Simulation summary

[r2SCAN+rVV10] clean TiN (100) facet, reaction MoCp2H2 → MoH2(C5H5)* + C5H5* (MoCp2H2 = bis(cyclopentadienyl)dihydridomolybdenum) at a full inhibitor layer of bis(dimethylamino)dimethylsilane (bound by SiMe2(NMe2)2 → SiC4H12N* + C2H6N*; 1.1 per nm²), supercell area of 1.78 nm²: net Bader charge of the reacting Ti atom at the TS = 1.86 e, net Bader charge of the reacting N atom at the TS = -1.73 e, net Bader charge of the reacting Mo atom at the TS = 1.25 e